When the (0 0 1) surface of Pu (plutonium) [Fddd] (10.5 Å slab) is calculated with r²SCAN+SOC (remark: doubtful: it includes the strain energy of another functional's geometry), the surface energy γ is 2.26 J m-2. When RbCo3O6 [C2/m] is calculated with DFT-PBEsol, the shortest interatomic distance is 1.865 Å. We ran DFT-HSE06 on a (112̄0) surface slab of CuFeSb (~8 Å thick, outermost Cu replaced by Au) and found that its density of electronic states g(E) within roughly 0.2 eV on either side of the Fermi level is 0.305 states/eV per atom, its spin polarization near the Fermi level is 15.24 % and its maximum spin magnetic moment on a single atom is 3.167 μ_B. When the (1 1 0) surface of Ta₂WMn [P4/mmm] (6.6 Å slab) is calculated with TASK (remark: doubtful), the WF is 4.39 eV.